Within r2SCAN+rVV10 with HSE06 band edges, Fm-3m CrN(100) on I-42d AgGaS2(101) is found to have a valence band offset E$_v$(CrN) − E$_v$(AgGaS$_2$) of 0.369 eV and a conduction band offset E$_c$(CrN) − E$_c$(AgGaS$_2$) of -0.283 eV. Within r2SCAN+rVV10 with HSE06 band edges, hexagonal K$_3$As (0001) on top of cubic Si (111), lattice match 2 is found to have a valence band offset E$_v$(K$_3$As) − E$_v$(Si) of -0.143 eV and a conduction band offset E$_c$(K$_3$As) − E$_c$(Si) of -0.530 eV. Within r2SCAN+rVV10 with HSE06 band edges, cubic GeTe (100) on top of orthorhombic PrScO$_3$ (101), lattice match 2 (remark: 4f levels left out) is found to have a valence band offset E$_v$(GeTe) − E$_v$(PrScO$_3$) of 2.83 eV and a conduction band offset E$_c$(GeTe) − E$_c$(PrScO$_3$) of -2.96 eV. cubic CaS (100) on top of tetragonal Th$_2$N$_2$Te (102) was studied in r2SCAN+rVV10 with HSE06 band edges, where its valence band offset E$_v$(CaS) − E$_v$(Th$_2$N$_2$Te) equals -1.76 eV and its conduction band offset E$_c$(CaS) − E$_c$(Th$_2$N$_2$Te) equals -0.406 eV. Pnma Na2S5(110) on Fd-3m Ge(110) was studied in r2SCAN+rVV10 with HSE06 band edges, where its valence band offset E$_v$(Na$_2$S$_5$) − E$_v$(Ge) equals -1.33 eV and its conduction band offset E$_c$(Na$_2$S$_5$) − E$_c$(Ge) equals 0.783 eV. cubic LiAlGe (110) on top of tetragonal CuInS$_2$ (101) was studied in r2SCAN+rVV10 with HSE06 band edges, where its valence band offset E$_v$(LiAlGe) − E$_v$(CuInS$_2$) equals 1.14 eV and its conduction band offset E$_c$(LiAlGe) − E$_c$(CuInS$_2$) equals 0.275 eV. Within r2SCAN+rVV10 with HSE06 band edges, monoclinic LaTaO$_4$ (001) on top of cubic Si (100), lattice match 4 is found to have a valence band offset E$_v$(LaTaO$_4$) − E$_v$(Si) of -3.58 eV and a conduction band offset E$_c$(LaTaO$_4$) − E$_c$(Si) of 0.298 eV. hexagonal LaBr$_3$ (10$\bar{1}$0) on top of rhombohedral YOF (01$\bar{1}$2) was studied in r2SCAN+rVV10 with HSE06 band edges, where its valence band offset E$_v$(LaBr$_3$) − E$_v$(YOF) equals -0.275 eV and its conduction band offset E$_c$(LaBr$_3$) − E$_c$(YOF) equals -2.53 eV. Within r2SCAN+rVV10 with HSE06 band edges, rhombohedral Ba$_3$Nb$_2$O$_8$ (01$\bar{1}$2) on top of trigonal BaMg$_2$Bi$_2$ (10$\bar{1}$1) is found to have a valence band offset E$_v$(Ba$_3$Nb$_2$O$_8$) − E$_v$(BaMg$_2$Bi$_2$) of -5.01 eV and a conduction band offset E$_c$(Ba$_3$Nb$_2$O$_8$) − E$_c$(BaMg$_2$Bi$_2$) of 0.609 eV. Immm Sr2PdO3(001) on P-3m1 HfS2(0001) was studied in r2SCAN+rVV10 with HSE06 band edges, where its valence band offset E$_v$(Sr$_2$PdO$_3$) − E$_v$(HfS$_2$) equals 0.734 eV and its conduction band offset E$_c$(Sr$_2$PdO$_3$) − E$_c$(HfS$_2$) equals 0.918 eV. Within r2SCAN+rVV10 with HSE06 band edges, monoclinic Zn$_2$V$_2$O$_7$ (021) on top of cubic Cu$_3$VS$_4$ (110) is found to have a valence band offset E$_v$(Zn$_2$V$_2$O$_7$) − E$_v$(Cu$_3$VS$_4$) of -2.60 eV and a conduction band offset E$_c$(Zn$_2$V$_2$O$_7$) − E$_c$(Cu$_3$VS$_4$) of -1.15 eV. Within r2SCAN+rVV10 with HSE06 band edges, cubic GaAs (111)A on top of orthorhombic RuGa$_2$ (001), lattice match 2 is found to have a valence band offset E$_v$(GaAs) − E$_v$(RuGa$_2$) of -0.450 eV and a conduction band offset E$_c$(GaAs) − E$_c$(RuGa$_2$) of 0.266 eV.